Computed values

compound & space group & system & theory & computed gap between filled and empty levels [eV] \\
\hline
In5GaPSb5 & Cm & - & HSE06 hybrid DFT & 0.088 \\
Nb₂CSTe & P3m1 & As_{Te} center, 1 in 7 & HSE06+D3(BJ) & 0.000 \\
Cu2CdSnTe4 & I-42m & Au substituting for Cd, 1 in 4 & r2SCAN+D3(BJ)-ATM & 0.000 \\
Ba₃Mg₂As₄ & C2/m & Rb_{Ba} center (6-fold site), 1 in 12 & GGA-PBEsol & 0.000 \\